DFT results

| compound | symmetry | theory | remark | formation energy referenced to the Cm phases of MgCu2SiS3Se and MgCu2GeS3Se [meV atom⁻¹] |
|---|---|---|---|---|
| Mg2Cu4SiGeS6Se2 | #8 | optB88-vdW | doubtful: it includes the strain energy of another functional's geometry | 1.040 |